CSi₂Sn in No. 8 was studied in PET-OMAD-S (machine-learned potential), where its atomic volume equals 17 Å³ per atom.